Simulation summary

crystal, symmetry, method, result
Mg1 Se2 Zn1, "P4̄m2, no. 115", r2SCAN, fixed-lattice dE_VBM/dT at 300 K 0.32 meV/K; VBM ZPR (fixed lattice) 62 meV; fixed-lattice ΔE_VBM(300 K) 130 meV
chalcopyrite ZnSiAs₂, "I4̄2d, no. 122", r2SCAN, fixed-lattice dE_CBM/dT at 300 K -0.22 meV/K; fixed-lattice zero-point renormalisation of the conduction band edge -37 meV; electron–phonon renormalisation of the conduction band minimum at 300 K with fixed lattice parameters -83 meV
Dy2O3, P-3m1, r2SCAN, fixed-lattice dE_CBM/dT at 300 K -0.28 meV/K; fixed-lattice zero-point renormalisation of the conduction band edge -207 meV; electron–phonon renormalisation of the conduction band minimum at 300 K with fixed lattice parameters -246 meV
diamond cubic Si, Fd-3m, r2SCAN, fixed-lattice dE_VBM/dT at 300 K 0.13 meV/K; VBM ZPR (fixed lattice) 37 meV; fixed-lattice ΔE_VBM(300 K) 60 meV
B1 F1 Mg2 O3, "Pnma, no. 62", r2SCAN, fixed-lattice dE_VBM/dT at 300 K 0.60 meV/K; VBM ZPR (fixed lattice) 760 meV; fixed-lattice ΔE_VBM(300 K) 856 meV
Ag2 Cd1 Ge1 S4, "Pna2₁, no. 33", r2SCAN, fixed-lattice dE_VBM/dT at 300 K 0.09 meV/K; VBM ZPR (fixed lattice) 46 meV; fixed-lattice ΔE_VBM(300 K) 57 meV
Mg3 Mo1 O6, "R3, no. 146", r2SCAN, fixed-lattice dE_VBM/dT at 300 K 0.57 meV/K; VBM ZPR (fixed lattice) 367 meV; fixed-lattice ΔE_VBM(300 K) 451 meV
InGaO3, R-3, r2SCAN, fixed-lattice dE_CBM/dT at 300 K -0.19 meV/K; fixed-lattice zero-point renormalisation of the conduction band edge -113 meV; electron–phonon renormalisation of the conduction band minimum at 300 K with fixed lattice parameters -141 meV